Computed values

Task: estimate the HSE06 result for PbFeNpO6 (space group P-31c).
Answer: calculated E_g (direct) 2.05 eV and calculated fundamental gap including spin–orbit effects 1.86 eV

Task: estimate the r2SCAN result for Ba2Fe2As2N (space group C2/m).
Answer: calculated E_g (direct) 0.63 eV

Q: What does r²SCAN+rVV10 give for BaPdCl6 (space group C2/c)?
A: The calculated E_g (direct) is 1.52 eV.

Task: estimate the HSE06 result for Ca3Cr3N5 (space group P-1).
Answer: calculated E_g (direct) 0.69 eV

Q: What does HSE06 give for Ba2ZnSb2 (space group Cmc2_1)?
A: The calculated E_g (direct) is 0.81 eV, the calculated fundamental gap including spin–orbit effects is 0.67 eV and the calculated minimum vertical band gap in the presence of SOC is 0.67 eV.

Q: What does HSE06 give for Cu2HgSnSe3S (space group Cm)?
A: The calculated E_g (direct) is 0.41 eV, the calculated fundamental gap including spin–orbit effects is 0.36 eV and the calculated minimum vertical band gap in the presence of SOC is 0.36 eV.

Q: What does GW (G0W0@r²SCAN) give for Sr2Ca2Sb2O (space group I4/mmm)?
A: The calculated E_g (direct) is 2.05 eV, the renormalisation factor Z at the valence-band maximum is 0.77, the quasi-particle pole strength at the conduction band bottom is 0.79, the calculated fundamental gap including spin–orbit effects is 1.76 eV and the calculated minimum vertical band gap in the presence of SOC is 1.86 eV.

Q: What does HSE06 give for Sc2CF2 (space group R-3m)?
A: The calculated E_g (direct) is 2.33 eV and the calculated fundamental gap including spin–orbit effects is 1.82 eV.

Task: estimate the HSE06 result for Ba2MnZrS6 (space group P2_1/c).
Answer: calculated E_g (direct) 0.13 eV

Q: What does r2SCAN give for Ag3ScF6 (space group P6322)?
A: The calculated E_g (direct) is 2.17 eV.

Q: What does GW (G0W0@r²SCAN) give for monoclinic Y2WO6?
A: The calculated E_g (direct) is 5.30 eV, the renormalisation factor Z at the valence-band maximum is 0.76, the quasi-particle pole strength at the conduction band bottom is 0.80, the calculated fundamental gap including spin–orbit effects is 5.20 eV and the calculated minimum vertical band gap in the presence of SOC is 5.20 eV.

Task: estimate the HSE06 result for Hf2ON2 (space group P1).
Answer: calculated E_g (direct) 3.19 eV, calculated fundamental gap including spin–orbit effects 3.14 eV and calculated minimum vertical band gap in the presence of SOC 3.19 eV